Calculated properties

HSE06 at r2SCAN's lattice run on β-Ga2O3 in C2/m, S on O's site, charge 0, at a 3-fold site of O, Cs symmetry finished: defect bond length d_S-Ga (shortest) = 2.181 angstrom